{"formula": "Al2TaTi5C4", "sg": "P-3m1, No. 164", "xc": "r2SCAN", "resistivity ρ at 300 K [μΩ·cm]": 30}
{"formula": "delafossite PdCoO2", "sg": "R-3m", "lab value": "resistivity 2100 μΩ cm (delafossite, along c, 298 K)", "xc": "PBEsol", "resistivity ρ at 300 K [μΩ·cm]": 4}
{"formula": "Ir2CaSiGe", "sg": "I4mm, No. 107", "xc": "r2SCAN", "resistivity ρ at 300 K [μΩ·cm]": 13}
{"formula": "Nb3Te", "sg": "Pm-3n, No. 223", "xc": "PBEsol", "resistivity ρ at 300 K [μΩ·cm]": 31}
{"formula": "SnAl7Ba2", "sg": "P-4m2, No. 115", "case": "on the lattice of Ba2Al7Ge", "xc": "r2SCAN", "resistivity ρ at 300 K [μΩ·cm]": 19}
{"formula": "Al4Ni2IrCu", "sg": "Pmm2, No. 25", "xc": "PBEsol", "resistivity ρ at 300 K [μΩ·cm]": 13}
{"formula": "Pd2Ta", "sg": "Immm, No. 71", "xc": "r2SCAN", "resistivity ρ at 300 K [μΩ·cm]": 17}
{"formula": "Lu3Zr2N4", "sg": "P-3m1", "xc": "PBEsol", "resistivity ρ at 300 K [μΩ·cm]": 46}
{"formula": "Al6AgLa", "sg": "P4/mmm, No. 123", "xc": "r2SCAN", "resistivity ρ at 300 K [μΩ·cm]": 26}
{"formula": "CuZn2Al", "sg": "I-4m2", "xc": "PBEsol", "resistivity ρ at 300 K [μΩ·cm]": 6}
{"formula": "NbWGe2Si2", "sg": "Cmmm", "xc": "r2SCAN", "resistivity ρ at 300 K [μΩ·cm]": 15}
{"formula": "GaZnY2", "sg": "P4/mmm, No. 123", "xc": "r2SCAN", "resistivity ρ at 300 K [μΩ·cm]": 31}
{"formula": "Ta2GeB", "sg": "P63/mmc", "xc": "PBEsol", "resistivity ρ at 300 K [μΩ·cm]": 20}
{"formula": "In3P2As", "sg": "P-3m1, No. 164", "case": "-1% uniaxial strain along [0001]", "xc": "PBEsol", "resistivity ρ at 300 K [μΩ·cm]": 28}
{"formula": "half-Heusler SnAuMg", "xc": "PBEsol", "resistivity ρ at 300 K [μΩ·cm]": 7}
{"formula": "RuNb3", "sg": "Fm-3m, No. 225", "xc": "PBEsol", "resistivity ρ at 300 K [μΩ·cm]": 9}
{"formula": "Ag2Pd3Sn2", "sg": "R3m", "xc": "PBEsol", "resistivity ρ at 300 K [μΩ·cm]": 11}
{"formula": "NiPdGe", "sg": "P4/nmm, No. 129", "case": "+1% uniaxial strain along [001]", "xc": "PBEsol", "resistivity ρ at 300 K [μΩ·cm]": 12}
{"formula": "NbW2Ta2", "sg": "I4mm, No. 107", "xc": "PBEsol", "resistivity ρ at 300 K [μΩ·cm]": 9}
{"formula": "Sc4CS3", "sg": "I4/mmm, No. 139", "xc": "PBEsol", "resistivity ρ at 300 K [μΩ·cm]": 27}
{"formula": "Sn4RhIr", "sg": "P4/mmm, No. 123", "xc": "PBEsol", "resistivity ρ at 300 K [μΩ·cm]": 16}
{"formula": "ZrHfCo4Si4", "sg": "Cmmm, No. 65", "xc": "r2SCAN", "resistivity ρ at 300 K [μΩ·cm]": 13}
{"formula": "Mo3N", "sg": "P6322, No. 182", "xc": "PBEsol", "resistivity ρ at 300 K [μΩ·cm]": 48}
{"formula": "NiAs-type TiAs", "case": "at 6 GPa", "xc": "PBEsol", "resistivity ρ at 300 K [μΩ·cm]": 36}
{"formula": "Pt6NbTi", "sg": "P4/mmm, No. 123", "case": "on the lattice of TiNbRu6", "xc": "r2SCAN", "resistivity ρ at 300 K [μΩ·cm]": 36}
{"formula": "NiRhIrHf", "sg": "Pmmm, No. 47", "xc": "PBEsol", "resistivity ρ at 300 K [μΩ·cm]": 14}
{"formula": "AlMgZr2", "sg": "Cmmm, No. 65", "xc": "PBEsol", "resistivity ρ at 300 K [μΩ·cm]": 27}
{"formula": "Ag2LiMg4", "sg": "R-3m, No. 166", "case": "on the lattice of Mg4PdAg2", "xc": "r2SCAN", "resistivity ρ at 300 K [μΩ·cm]": 6}
{"formula": "TaLaGe", "sg": "P4/nmm, No. 129", "xc": "r2SCAN", "resistivity ρ at 300 K [μΩ·cm]": 47}
{"formula": "RuV3", "sg": "Cmcm, No. 63", "xc": "r2SCAN", "resistivity ρ at 300 K [μΩ·cm]": 11}
{"formula": "ordered W0.5Mo1.5Ta", "sg": "Cmm2, No. 35", "xc": "r2SCAN", "resistivity ρ at 300 K [μΩ·cm]": 7}
{"formula": "hexagonal MoP", "case": "+1.5% biaxial strain in the (0001) plane", "xc": "r2SCAN", "resistivity ρ at 300 K [μΩ·cm]": 12}